First-principles data

## aminated m-HfO2(001) (3.8 μ-NH2 and 3.8 μ-OH per nm²), reaction O-H* + HfCl4 → O-HfCl3* + HCl at a full inhibitor layer of aniline (bound by aniline + NH2* → C6H6N* + NH3; 3.8 per nm²), 1.06 nm² slab cell, gas phase at 10 Pa
transition-state theory on optB88-vdW//r2SCAN+rVV10 results
remark: not checked against measurements; from a constrained structure, not a true saddle; the slab has a lower form; the true top may be higher; with estimated vibrations
log10 of the first-order rate constant for reaction of the adsorbed species, in s⁻¹, at 250 °C: -7.5

## bare ruthenium(0001), reaction [C5H14NSi]* + Ta(NtBu)(NMe2)3 → NMe2* + [C5H14NSi]Ta(NtBu)(NMe2)2* (Ta(NtBu)(NMe2)3 = (tert-butylimido)tris(dimethylamido)tantalum) at a full inhibitor layer of (dimethylamino)trimethylsilane (bound by SiMe3(NMe2) → SiC5H14N* + ½ H2; 1.9 per nm²), 1.57 nm² slab cell, gas phase at 10 Pa
transition-state theory on rev-vdW-DF2//r2SCAN+rVV10 results
remark: not checked against measurements; from a constrained structure, not a true saddle; with estimated vibrations
log10 of the first-order rate constant for reaction of the adsorbed species, in s⁻¹, at 250 °C: -21.4